Task: estimate the LDA result for Br6SbTl [C2/m, no. 12].
Answer: electron band mass 0.66 m0

Task: estimate the PBEsol result for BPdPt2 [Imma, no. 74].
Answer: density of electronic states g(E) within roughly 0.4 eV on either side of the Fermi level 0.535 states/eV per atom, VRH shear modulus G 48.39 GPa, VRH-averaged elastic modulus E 135.3 GPa, Poisson's ratio νH in the Hill approximation 0.398, polycrystalline longitudinal elastic wave velocity vl 4.217 km s⁻¹ and isotropic aggregate VS 1.739 km s⁻¹

Task: estimate the PBEsol result for Li2LaAlO4 [I-42m].
Answer: volume per atom 11.1 Å³ per atom

Q: What does optB88-vdW give for IrO2 [P42/mnm] (-3.6% biaxial strain in the (110) plane, other dimensions held)?
A: The density of electronic states g(E) within roughly 0.2 eV on either side of the Fermi level is 0.443 states/eV per atom.

Task: estimate the PBEsol result for MgS3Sn2 [P-3m1, no. 164].
Answer: density of electronic states g(E) within roughly 0.2 eV on either side of the Fermi level 0.040 states/eV per atom, VRH shear modulus G 32.09 GPa, VRH-averaged elastic modulus E 82.87 GPa, elastic modulus C11 102.3 GPa, elastic modulus C12 40.80 GPa and elastic modulus C13 52.23 GPa

Q: What does PET-OMat-S (machine-learned potential) give for N2Ta3V [P3m1, no. 156]?
A: The elastic modulus C44 is 77.30 GPa, the Poisson's ratio νH in the Hill approximation is 0.345, the polycrystalline longitudinal elastic wave velocity vl is 5.192 km s⁻¹, the isotropic aggregate VS is 2.528 km s⁻¹ and the Debye temperature ΘD from the average sound velocity is 361.1 K.

Q: What does r²SCAN give for HfO6PtSr2 [C2/m, no. 12] (remark: doubtful)?
A: The hole eff. mass (directional harmonic avg.) is 2.996 m0.

Task: estimate the r²SCAN result for CuCd2 [Fm-3m].
Answer: density of electronic states g(E) within roughly 0.4 eV on either side of the Fermi level 0.380 states/eV per atom and frequency of the highest optical mode at Γ in the computed cell 176.2 cm⁻¹

Q: What does PET-OMAD-S (machine-learned potential) give for Ag2GeS3 [Cc, no. 9]?
A: The B0 is 60 GPa.

Q: What does r²SCAN give for HfMoTaW [Pm, no. 6] (in the TiTaWMo lattice)?
A: The total EPC strength λ is 0.641 and the 300 K electron mean free path is 5.226 nm.

Q: What does r²SCAN give for W3Ru [Immm]?
A: The lowest zone-centre optic mode frequency (negative when imaginary) is 99.02 cm⁻¹.

Q: What does r²SCAN give for C4TiV3 [Cmmm, no. 65]?
A: The ΔEf is -0.71 eV/atom.